crystal & case & theory & Φ (atom side) [eV] \\
\hline
individual Cs atom on free-standing graphene with a pore-6 defect (six atoms of one ring removed), its 6 edge atoms each decorated with a single F & where it lands, in a periodic sheet of 72 atoms & r2SCAN+rVV10 & 2.71 \\